First-principles data

crystal; system; method; remark; ¹⁷O quadrupole coupling constant (C_Q) [MHz]; quadrupole asymmetry parameter η
amorphous In-Zn oxide (In:Zn = 2:1); "O atom (bonded to 3 In; 3.30 Å from the defect) at an O vacancy holding one H (charge -1; as H on metal; the missing O was bonded to 3 In; nearest metals In at 1.8 Å, In at 2.1 Å, In at 2.7 Å, In at 3.5 Å and In at 3.6 Å)"; r2SCAN meta-GGA; "such values missed their lab check; a learned potential made the glass; it may ionize in a larger cell; metals trap two of the electrons, and in HSE06 such forms are almost never as stable as charge +1"; 5.86; 0.64